DFT results

crystal; symmetry; case; method; remark; result
CuGa2AsS2; I-4m2; -; DFT (LDA); -; E_form -0.54 eV/atom
Al3BP2As2; Pmm2; -; GFN1-xTB (tight binding); -; bulk modulus 83 GPa
tin germanide (SnGe4); Imma; -; DFT-HSE06; -; E_form 0.05 eV/atom
Ba2Ag2S3O; Fmmm; -; DFT-PBEsol; -; "transverse sound velocity vt of the polycrystalline aggregate 2.287 km s⁻¹; θD from the mean sound velocity 266.8 K"
Y-Mg-Al compound Y2MgAl; P4/mmm; -; DFT-HSE06; -; average volume per atom 25.3 Å³/atom
Na2ScO6Br; R-3; -; DFT-PBEsol; -; E_form -1.32 eV/atom
barium magnesium arsenide (Ba3Mg2As4); C2/m; under 3 GPa; DFT-r2SCAN; without LO-TO splitting; highest-frequency Γ mode without LO–TO splitting 285 cm⁻¹
sodium osmium fluoride (NaOsF6); R-3m; -; HSE12; doubtful: the cell is unstable against strain in DFT; "stiffness matrix element C11 -7.66 GPa; stiffness matrix element C12 53.54 GPa; stiffness matrix element C13 14.03 GPa; stiffness matrix element C33 24.24 GPa; stiffness matrix element C44 4.83 GPa"
Hf-Mn-Fe compound Hf2Mn3Fe; R-3m; +1% [0001] uniaxial strain; SevenNet-l3i5 (machine-learned potential); -; average volume per atom 14.3 Å³/atom
CdIn2Te2Se2; C2; -; HSE12; -; computed energy gap 1.80 eV
K-Na-Bi compound K2NaBi; P63/mmc; -3% equibiaxial strain in (0001), other strain components zero; DFT-r2SCAN; -; "energy relative to the unstrained structure 9.381 meV atom⁻¹; mean in-plane stress σ∥ (positive = tensile) -1.359 GPa"
krypton dichloride; P42/mnm; -; DFT-HSE06; -; computed energy gap 4.53 eV